adsorbate-free W(100), one impact of a neutral 25 eV He atom, incident along the normal, on a line that passes 0.81 Å from W at the top and 1.67 Å from W 1.5 Å below the top, slab at 0 K; r2SCAN molecular dynamics (remark: not checked against measurements; one trajectory, not a mean); final translational energy E_f of scattered He 16.85 eV; E_out/E_in for reflected He 67.4 %; off-normal exit angle of the reflected He projectile 7 deg; angle through which the reflected He projectile is deflected from its original direction 173 deg